ZnTe [F-43m], in shear on (111) along [11-2], other stresses relaxed | r²SCAN | shortest Zn-Te distance (among the unstrained crystal's neighbours, at the highest stress): 2.62 Å | longest Zn-Te distance (among the unstrained crystal's neighbours, at the highest stress): 2.85 Å